Task: estimate the PBEsol result for the (010) surface of InSc2N3 in Immm (6.8 Å film).
Answer: ionization energy 4.09 eV

Task: estimate the PBE result for the (11-20) surface of Al2O3 in R-3 (7.2 Å film).
Answer: ionization energy 7.24 eV

Q: What does HSE06 give for a sheet of HfZrS4 in C2/m (3 layers)?
A: The ionization energy is 6.96 eV.

Q: What does PBEsol+D3 give for the Ga₃P₂As (100) surface in Imm2 (7.8 Å film)?
A: The ionization energy is 5.20 eV.